Simulation summary

1. Ga2AsP (No. 26), m/n superlattice, m = 1, n = 1: r2SCAN-L volume 21.5 Å³ per atom
2. MnTe (No. 225): r2SCAN (remark: not the ground state) density of states within about 0.4 eV of the Fermi level 0.402 states/eV per atom, spin polarisation near the Fermi level -2.75 %, largest spin moment on one atom 4.328 μB [experiment: MnTe (NiAs type, P63/mmc): ordered moment = 5 μB (for Mn)]
3. Ni3Fe3C2 (No. 149), m/n superlattice, m = 2, n = 2: SevenNet-l3i5 (machine-learned potential) formation energy 0.02 eV per atom
4. ZrMgO3 (No. 161): SCAN (remark: doubtful: it includes the strain energy of another functional's geometry) formation energy -3.48 eV per atom